At the optB88-vdW//rev-vdW-DF2 level, the reaction SiI* → I* + Si* on Si-terminated TaSi2(10-12) (remark: not checked against measurements; the surface itself rearranges) shows a reaction energy relative to isolated adsorbed species, without coadsorbate interactions of -0.37 eV. At the rev-vdW-DF2 level, the elementary step CH3N(C)CH* + * → CH3NC* + CH* on Ru(0001) (remark: not checked against measurements) shows a reaction energy relative to isolated adsorbed species, without coadsorbate interactions of -0.71 eV. According to rev-vdW-DF2, the bond scission of adsorbed CH3CO that gives CH3C* and O* on molybdenum (321) (remark: not checked against measurements) has a reaction energy relative to isolated adsorbed species, without coadsorbate interactions of -1.53 eV. At the r2SCAN+rVV10//rev-vdW-DF2 level, the reaction Rh(Cp)* + H* → Rh* + CpH* on Si-terminated MnP-type RhSi(011) (axes b < a < c) (remark: this method puts whole depositions too far uphill) shows a reaction energy relative to isolated adsorbed species, without coadsorbate interactions of 0.95 eV. At the optB88-vdW//rev-vdW-DF2 level, SiHOCH(CH2N(CH3)2)(CH3)* + H* formation from SiH2OCH(CH2N(CH3)2)(CH3)* on (111)-oriented, Ni/Si-terminated NiSi (remark: not checked against measurements; the surface itself rearranges) shows a reaction energy relative to isolated adsorbed species, without coadsorbate interactions of -0.33 eV. According to RPBE//r2SCAN+rVV10, the etch step (*O)SiF3 + CHF3(g) → *OCHF2 + SiF4(g) (CHF3 breaking the last Si-O back bond; once the site has reacted with 1 HF) on α-quartz SiO2(0001) with a silanol number of 9.7 OH/nm² (all geminal) (simulation cell of 1.44 nm²) (remark: not checked against measurements) has a ΔE_rxn with reactants and products at infinite separation of -0.29 eV. At the RPBE//rev-vdW-DF2 level, CH2OH* dissociation into HCHO* and H* on the Si-terminated C49-TiSi2(021) surface (a < c < b) (remark: not checked against measurements; the surface itself rearranges) shows a reaction energy relative to isolated adsorbed species, without coadsorbate interactions of -0.30 eV. At the rev-vdW-DF2 level, the reaction Ni(dmap)2* → Ni(CH3N(CH3)CH2C(CH3)O)(dmap)* + H* on Ni-terminated δ-Ni2Si(100) (axes b < a < c) (dmap: 1-dimethylamino-2-propoxide) (remark: this method puts whole depositions too far uphill) shows a reaction energy relative to isolated adsorbed species, without coadsorbate interactions of -0.62 eV. According to rev-vdW-DF2//r2SCAN+rVV10, the reaction Si-H* + HfCl4 → Si-Cl* + HfHCl3 at a full inhibitor layer of butylphosphonic acid (bound by BuPO3H2 + H* → PC4H10O3* + H2; 5.1 per nm²) on Si(100)-(2×1) with H-Si-Si-H surface dimers (one H per dimer atom) (A = 1.18 nm² per cell) (remark: not checked against measurements) has a reaction energy between isolated reactants and isolated products of 2.46 eV. According to optB88-vdW//rev-vdW-DF2, the reaction Co(EtCp)2* → Co(cyclo[C(CHCH3)CHCHCHCH])(EtCp)* + H* on Co(0001) (remark: this method puts whole depositions too far uphill) has a reaction energy relative to isolated adsorbed species, without coadsorbate interactions of -0.48 eV. According to RPBE//r2SCAN+rVV10, the etch step (*Si)2SiH2 + H(g) → (*Si)SiH3 + *Si• (H• breaking the Si-Si back bond; once the site has reacted with 1 H2) on Si0.5Ge0.5(100)-(2×1), with one H on each dimer atom (at a site with one Si that starts bonded to H at 1.49, H at 1.49, Si at 2.35 and Si at 2.35 Å, whose 2.35 Å bond breaks, 1.22 nm² cell) (remark: not checked against measurements; one random arrangement of the alloy) has a ΔE_rxn from isolated reactants to product of -0.99 eV. At the r2SCAN+rVV10 level, the reaction SiMe2(NMe2)2 → SiMe2(NMe2)* + NMe2* (SiMe2(NMe2)2 = bis(dimethylamino)dimethylsilane) on a-MoO3 with 4.1 OH/nm² (Mo native oxide model) (A = 1.46 nm² per cell) (remark: not checked against measurements; one patch of a glass that a learned potential made) shows an adsorbed-product state energy with respect to the isolated reactants of -1.52 eV. At the optB88-vdW//rev-vdW-DF2 level, the reaction Al(CH3CH(CH2)CH3)(iPr-amd)* → Al(iPr-amd)* + CH3CH(CH2)CH3* on Al-terminated θ-CuAl2(001) (iPr-amd: N,N'-diisopropylacetamidinate) (remark: this method puts whole depositions too far uphill) shows a reaction energy relative to isolated adsorbed species, without coadsorbate interactions of 0.47 eV. At the rev-vdW-DF2//r2SCAN+rVV10 level, the reaction Mo(CO)6 → Mo(CO)5* + CO at a full inhibitor layer of iodoethane (bound by EtI + H* → C2H5* + HI; 4.5 per nm²), less one molecule per cell, on amorphous Al2O3 with 7.2×10¹⁴ OH/cm² (A = 1.11 nm² per cell) (remark: not checked against measurements; one patch of a glass that a learned potential made; the separated products may be too high; the slab has a lower form) shows a reaction energy between isolated reactants and isolated products of 0.71 eV. At the r2SCAN+rVV10 level, the reaction Mo(CO)5* + H2 → Mo(CO)4(H2)* + CO on AlN(0001), with NH2 on three in four of the top Al atoms and NH3 on the rest, carrying the product of Mo(CO)6 → Mo(CO)5* + CO (1.00 nm² cell) (remark: not checked against measurements; the polar slab has an unscreened field) shows an adsorbed-product state energy with respect to the isolated reactants of 0.97 eV, a reaction energy between isolated reactants and isolated products of 1.14 eV and an E_des of the gaseous product of 0.17 eV. According to RPBE//r2SCAN+rVV10, the etch step *IrCl2 + *Cl → IrCl3(g) (the Ir is an adatom, and takes Cl from the terrace) on Ir(111) with 3.9 Cl/nm² on the terrace (surface area of 1.02 nm² per cell) (remark: not checked against measurements) has a ΔE_rxn (to adsorbed products) of -0.21 eV. According to rev-vdW-DF2, the reaction ZrCl2* → ZrCl* + Cl* on Si-terminated ZrSi2(021) (axes c < a < b) (remark: this method puts whole depositions too far uphill) has a reaction energy relative to isolated adsorbed species, without coadsorbate interactions of 0.06 eV. According to rev-vdW-DF2//r2SCAN+rVV10, the reaction Zr(NMe2)4 → C8H23N4Zr* + H* (by C-H scission; Zr(NMe2)4 = tetrakis(dimethylamido)zirconium) at a full inhibitor layer of acetic acid (bound by AcOH → C2H3O2* + ½ H2; 7.4 per nm²), less one molecule per cell, on bare W(110) (1.48 nm² cell) (remark: not checked against measurements; a product has no bond to the surface, and might desorb) has an adsorbed-product state energy with respect to the isolated reactants of 0.69 eV. At the r2SCAN+rVV10//rev-vdW-DF2 level, the reaction SiO* → O* + Si* on Si-terminated tetragonal MoSi2(112) precovered with 14.5 O per nm² (in-plane cell area 1.24 nm²) (remark: not checked against measurements; the surface itself rearranges; the layer rearranges into a higher form than its reference, and a lower one may exist; the layer has a lower arrangement that the search missed; may include a further rebuilding of the surface) shows a reaction energy relative to isolated adsorbed species, without coadsorbate interactions of 1.21 eV. At the rev-vdW-DF2 on r2SCAN+rVV10 geometries level, the reaction In-O + H2O → In-OH + H-O of one molecule with one In-O bond in InGaZnO4 glass (3 typical bonds, averaged) (remark: the same calculation in r2SCAN+rVV10 missed its lab check on reaction energies; a learned potential made the glass; the search is unsure in glasses with a metal; at some sites the attacked bond doesn't fully break; at some sites the search may have missed a lower form) shows a ΔE_r with respect to the isolated gas molecule and the empty glass host (exothermic if < 0) of 0.97 eV. At the RPBE//rev-vdW-DF2 level, the bond scission of adsorbed ZnF2 that gives ZnF* and F* on rhodium (111) (remark: this method puts whole depositions too far uphill) shows a reaction energy relative to isolated adsorbed species, without coadsorbate interactions of 0.02 eV. At the ωB97M-V//r2SCAN+rVV10 level, the ligand transfer F* + Ga(NMe2)3 → NMe2* + GaF(NMe2)2, which hands NMe2 to a top Zr atom (originally bonded to 5 F and 3 O) on fluorine-terminated m-ZrO2(-111) with a F surface density of 18.0 nm⁻² (surface area of 1.33 nm² per cell) (remark: not checked against measurements; the starting site has a lower form; the surface is metastable, as it has a lower form) shows a reaction energy from the separated reactants to the separated products, in the surface's lowest form found of 0.29 eV. At the RPBE//rev-vdW-DF2 level, the reaction Al(C2H5)2(acac)* → Al(C2H5)(acac)* + C2H5* on Al-terminated RuAl(100) (acac: acetylacetonate) (remark: this method puts whole depositions too far uphill) shows a reaction energy relative to isolated adsorbed species, without coadsorbate interactions of -0.23 eV. At the rev-vdW-DF2//r2SCAN+rVV10 level, the etch step (*N)SiF3 + NH3(g) → *NH + SiF3(NH2)(g) (NH3 breaking the last Si-N back bond; once the site has reacted with 2 HF) on NH2/NH-terminated β-Si3N4(0001) (6.0 and 6.0 nm⁻², respectively) (surface area of 1.50 nm² per cell) (remark: not checked against measurements; the by-product is still bonded) shows a ΔE_rxn (separated reactants → adsorbed products, before desorption) of -0.27 eV and a desorption energy of the volatile product of 0.37 eV. At the HSE06-D3(BJ)//r2SCAN+rVV10 level, the reaction Cl* + H* → HCl(g) (recombinative desorption) at neighbouring atoms of two dimers in one row (Si-Cl and Si-H) on otherwise clean Si(001)-2×1, with one Sb atom as the first atom's partner in its dimer (2.36 nm² cell) (remark: not checked against measurements) shows a reaction energy ΔE_r to the isolated products of 2.94 eV, a reaction energy with products still adsorbed of 2.63 eV and a desorption energy of the gas-phase product of 0.31 eV. At the rev-vdW-DF2 level, the bond scission of adsorbed CH3C(CH3)N that gives CH3C(CH2)N* and H* on nickel (111) (remark: not checked against measurements) shows a reaction energy relative to isolated adsorbed species, without coadsorbate interactions of 0.12 eV. At the rev-vdW-DF2//r2SCAN+rVV10 level, the reaction [C5H4N]* + MoF6 → F* + [C5H4N]MoF5* at a full inhibitor layer of pyridine (bound by pyridine → C5H4N* + ½ H2; 4.5 per nm²) on bare TiN(100) (1.78 nm² cell) (remark: not checked against measurements; in the adsorbed product the ligand only bridges to the surface) shows an adsorbed-product state energy with respect to the isolated reactants of -0.74 eV. According to HSE06-D3(BJ)//r2SCAN+rVV10, the reaction Zn (adatom) + In (top layer) → Zn (top layer) + In (adatom) (an adatom's exchange into the top layer) on clean InAs(110) (1.57 nm² cell) (remark: not checked against measurements) has a reaction energy of -0.30 eV. At the rev-vdW-DF2 on r2SCAN+rVV10 geometries level, the reaction Si-O + H2 → Si-H + H-O of one molecule with one Si-O bond in P-doped amorphous SiO2 (PSG) with eight Si atoms for every P atom (simulation cell Si32P4O74) (one bond selected for low E_TS, r = 1.63 Å, CN(attacked Si) = 4 O, CN(leaving O) = 2 Si, θ(Si–O–Si) = 132°) (remark: the same calculation in r2SCAN+rVV10 missed its lab check on reaction energies; the glass is a bond-switching model) shows a ΔE_r with respect to the isolated gas molecule and the empty glass host (exothermic if < 0) of 0.82 eV. According to r2SCAN+rVV10//rev-vdW-DF2, Al(C2H5)3* + IrF6* → Al(C2H5)3F* + IrF5* on IrAl(110) (Al/Ir termination) (remark: this method puts whole depositions too far uphill; a bond is so stretched that an adsorbate may be little more than its pieces; the surface itself rearranges) has a reaction energy relative to isolated adsorbed species, without coadsorbate interactions of -2.80 eV. At the optB88-vdW//rev-vdW-DF2 level, the reaction Ta(NH2)Cp(CO)* → Ta(NH2)(Cp)* + CO* on N-terminated ε-TaN(10-11) (remark: this method puts whole depositions too far uphill) shows a reaction energy relative to isolated adsorbed species, without coadsorbate interactions of 0.85 eV. At the r2SCAN+rVV10 level, the reaction H* + H* → H2(g) (recombinative desorption) at the two atoms of one dimer (In-H and P-H) on otherwise clean InP(001)-2×4 with mixed dimers (2.77 nm² cell) (remark: not checked against measurements) shows a reaction energy ΔE_r to the isolated products of 0.35 eV, a reaction energy with products still adsorbed of 0.30 eV and a desorption energy of the gas-phase product of 0.06 eV.